DFT results

formula & space group & theory & magnetic moment [μB per atom] \\
\hline
Au4 Mn5 Si6 & Immm & DFT (PBE) & 0.1 \\